First-principles data

FeNi₇ intermetallic (Cmmm), uniaxially strained by +2.4% along [001], zero transverse strain
functional: DFT (PBEsol)
⟨d_NN⟩: 2.457 Å
shortest bond length from Fe to its first coordination sphere: 2.457 Å
distance from Fe to its farthest first-shell neighbor: 2.517 Å

YGaAlN3 (Imm2), +2.4% biaxial strain in the (001) plane, other dimensions held
functional: DFT (PBEsol)
⟨d_NN⟩: 2.112 Å
shortest bond length from Y to its first coordination sphere: 2.323 Å
distance from Y to its farthest first-shell neighbor: 2.355 Å

ordered Sn₀.₁₂₅Si₀.₈₇₅ (P3m1), (0001) biaxial strain, ε_∥ = +2%, ε_⊥ = 0
functional: DFT (r2SCAN)
⟨d_NN⟩: 2.403 Å
shortest bond length from Si to its first coordination sphere: 2.365 Å
distance from Si to its farthest first-shell neighbor: 2.606 Å

cobalt copper antimonide (CoCuSb₆) (Pmn2₁), uniaxially strained by +4.5% along [010], zero transverse strain
functional: PBE+D3(BJ)
⟨d_NN⟩: 2.655 Å
shortest bond length from Co to its first coordination sphere: 2.607 Å
distance from Co to its farthest first-shell neighbor: 2.730 Å

cobalt platinum silicide (CoPt₂Si₆) (I4/mmm), under +2.25% shear between [100] and [001]
functional: DFT (PBEsol)
⟨d_NN⟩: 2.392 Å
shortest bond length from Co to its first coordination sphere: 2.327 Å
distance from Co to its farthest first-shell neighbor: 2.339 Å

vanadium niobium carbide (V₃NbC₄) (Cmmm), with the lattice vectors of Ta₃NbC₄
functional: DFT (r2SCAN)
⟨d_NN⟩: 2.216 Å
average V-site bond length (6 nearest neighbors): 2.224 Å

HfSSe (C2/m), under +2.4% shear between [010] and [100]
functional: PBE+D3(BJ)
⟨d_NN⟩: 2.582 Å
shortest bond length from Hf to its first coordination sphere: 2.543 Å
distance from Hf to its farthest first-shell neighbor: 2.666 Å

barium cadmium fluoride (Ba₃CdF₈) (Pm), uniaxially strained by +2.4% along [100], zero transverse strain
functional: DFT (PBEsol)
⟨d_NN⟩: 2.437 Å
shortest bond length from Ba to its first coordination sphere: 2.492 Å
distance from Ba to its farthest first-shell neighbor: 3.014 Å